Q: What does MACE-MPA-0 (machine-learned potential) give for a neutral Ag vacancy in Zr4CoAg (space group P4/mmm) (24-atom cell, from the pure elements)?
A: The defect formation enthalpy ΔHf is 1.38 eV.